DFT results

Formula & Symmetry & Case & Method & Remark & Result & expt. \\
\hline
Pb3SiGe2C6 & P31m & - & PET-MAD-S 1.6+D3(BJ) (machine-learned potential) & - & bulk modulus 125 GPa & - \\
GeSi₃TaW₃ & Pmm2 & - & PBEsol & - & lattice constant a 2.732 Å; lattice constant b 4.843 Å; lattice constant c 9.053 Å; density 12.33 g/cm³; mean distance to the nearest neighbour 2.607 Å; mean distance from Ta to its 12 nearest neighbours 2.801 Å & - \\
HgNPSn & P3m1 & (11-20) facet, 7.9-Å-thick slab & HSEsol & - & ionization potential 5.75 eV & - \\
TiS2 & P63/mmc & sheet, 2 layers & LDA & - & electron affinity 6.29 eV & - \\
manganese selenide & R-3m & iodine substitutional on selenium, 1 out of 14 & PBE+U & doubtful & net spin moment of the cell 0.002 μB; largest spin moment on one atom 4.465 μB & - \\
TaSnSe4 & P2/m & sheet, 2 layers & PBE+D3(BJ) & - & mean distance to the nearest neighbour 2.609 Å; height between the outermost atoms 9.105 Å; mean spacing of the layers 5.939 Å & - \\
Bi₄Ni₃ & C2/m & (001) facet, 16.3-Å-thick slab & PBEsol & - & surface energy 0.38 J/m² & - \\
2H-silver & - & (0001) facet, 12.1-Å-thick slab & PBE & - & density of states within about 0.2 eV of the Fermi level 0.297 states/eV per atom & - \\
Pt2Ge3 & Pnma & (100) surface, 8.2 Å film & PBEsol & - & work function 4.86 eV & - \\
LiHS & Ama2 & neutral Li interstitial, 48-atom cell & PBE & - & calculated widest gap near the Fermi level 3.326 eV; calculated gap between filled and empty levels 0.000 eV & - \\
alpha-quartz silica & - & (0001) facet, 9.1-Å-thick slab & LDA & doubtful: it includes the strain energy of another functional's geometry & surface energy 2.48 J/m² & SiO2 (quartz, P3121): mean surface energy 0.78 J/m² (powder) \\
TaSi2 & I4/mmm & (001) surface, 8.2 Å film & PET-OMAD-S (machine-learned potential) & - & surface energy 2.15 J/m² & - \\
Al₄As₃P & Pm & - & PET-OMAD-S (machine-learned potential) & - & shear modulus (Hill average) 30.62 GPa; Young's modulus (Hill average) 79.18 GPa; highest zone-centre vibration of the computed cell 395.9 cm⁻¹; energy of mixing from AlP and AlAs in the R-3m structure 10.53 meV/atom; Poisson's ratio (Hill average) 0.293; Vickers hardness (empirical estimate) 4.623 GPa & - \\
alpha-tin & - & (110) facet, H-terminated 4.6 Å slab & LDA & - & electron affinity 3.29 eV & - \\
AlCo₃Fe₂ & P-3m1 & - & EAM (force field) & - & shear modulus (Hill average) 65.85 GPa; Young's modulus (Hill average) 174.2 GPa; highest zone-centre vibration of the computed cell 362.2 cm⁻¹; energy of mixing from CoAl and CoFe in the Pm-3m structure -81.75 meV/atom; Poisson's ratio (Hill average) 0.322; longitudinal speed of sound in a polycrystal 5.841 km/s & - \\
MoN & P63/mmc & neutral Mo vacancy (site 1 of 2), 32-atom cell, N-rich & LDA & - & formation energy 0.03 eV & - \\
hexagonal GaTe & P63/mmc & - & PBE+D4 & - & density of states within about 0.2 eV of the Fermi level 0.016 states/eV per atom & - \\
lutetium oxide & R-3c & - & r2SCAN+D3(BJ) & - & mean electronic relative permittivity 3.979; long-wavelength refractive index (mean over directions) 1.995; birefringence (extraordinary less ordinary index) -0.057 & Lu2O3 (C, Ia-3): refractive index 1.927 (at 589 nm); Lu2O3 (Ia-3): electronic permittivity 4 \\
aluminum sulfide & R-3c & (0001) facet, 8.2-Å-thick slab & LDA & doubtful: it includes the strain energy of another functional's geometry & surface energy 0.26 J/m² & - \\
CoGe₄NiPt₆Si₄ & Cm & - & PET-OMat-S (machine-learned potential) & - & shear modulus (Hill average) 55.86 GPa; Young's modulus (Hill average) 149.9 GPa; highest zone-centre vibration of the computed cell 414.0 cm⁻¹; energy of mixing from Pt3NiGe2Si2 and Pt3CoGe2Si2 in the Pm structure 0.617 meV/atom & - \\
beryllium & P6₃/mmc & (11-20) facet, 6.8-Å-thick slab & PBE & - & mean distance to the nearest neighbour 2.155 Å; distance between the film's outermost nuclei 5.476 Å; shortest distance between two atoms 2.150 Å & - \\
CaGa & Cmcm & (100) facet, 3.9-Å-thick slab & PBEsol & - & density of states within about 0.2 eV of the Fermi level 0.504 states/eV per atom & - \\
Ge₃N₈Si₂Sn & Pm & - & PET-OMat-S+D3(BJ) (machine-learned potential) & - & volume 12.4 Å³ per atom & - \\
ZrO2 & Pca21 & (100) surface, 13.3 Å film & RPBE & doubtful: it includes the strain energy of another functional's geometry & surface energy 0.94 J/m² & ZrO2 (monoclinic, P21/c): mean surface energy 2.9 J/m² (surface enthalpy, hydrated surface, averaged over facets, calorimetry on nanoparticles) \\
Pt₂SSe₂Te & Pm & neutral platinum-site vacancy (next to 2 S, 3 Se and 1 Te), 24-atom supercell, referenced to the pure elements & rev-vdW-DF2 & doubtful: it includes the strain energy of another functional's geometry & formation energy 1.56 eV & - \\
cinnabar cadmium telluride & - & - & r2SCAN & doubtful: it includes the strain energy of another functional's geometry & formation energy -0.46 eV per atom & CdTe (F-43m): formation enthalpy -92.47 kJ/mol \\
LaPb₃ & P4/mmm & neutral lanthanum interstitial, biaxially strained by +1% in the (001) plane, supercell of 32 atoms, lanthanum-rich & PBEsol & - & formation energy 1.23 eV & - \\
Ni₂S₂Tl & I4/mmm & selenium substitutional on sulfur, 1 out of 10 & PBEsol & - & density of states within about 0.4 eV of the Fermi level 0.909 states/eV per atom & - \\
TiWC & P3m1 & (11-20) surface, 6.0 Å film & PBEsol & - & work function 3.72 eV & - \\
Be₂GaTi₃ & P-3m1 & (10-10) facet, 7.3-Å-thick slab & PBE & - & work function 3.77 eV & - \\
gallium bismuthide & P4/nmm & (100) facet, 11.7-Å-thick slab & PBEsol & - & density of states within about 0.2 eV of the Fermi level 0.448 states/eV per atom & - \\
MoN₂V & P6₃/mmc & - & MACE-MPA-0 (machine-learned potential) & - & volume 9.5 Å³ per atom & - \\